First-principles data

Crystal	Space group	System	Method	Remark	Result
Pd3In	Pmma	-	DFT-LDA	-	crystallographic density Dx 11.86 g/cm³; density of states at the Fermi level 0.41 per eV per atom
Ca2AsBr	#166	-	r2SCAN meta-GGA	-	net spin moment 0.00 μB per atom
LiSbTeO6	#146	-	HSE06 hybrid DFT	-	calculated energy gap 3.23 eV
BaAg2O2	#191	-	r2SCAN+rVV10	-	crystallographic density Dx 7.33 g/cm³; atomization energy per atom 3.83 eV/atom; density of states at the Fermi level 0.308 per eV per atom
Ba8Pt3	#148	-	r2SCAN meta-GGA	-	volume per atom 45.3 Å³/atom
LiBa2CuAs2	#187	-	r2SCAN+rVV10, averaged at 300 K	-	avg. mh* 0.36 m_e
Tl2La2SnTe5	Cm	-	r2SCAN+rVV10	without LO-TO splitting	highest Γ-point phonon frequency 143 cm^-1
LiNiSb	#194	wavelength: 633, thickness: 10	PBEsol, from the optical spectrum	-	free-carrier plasma energy 4.95 eV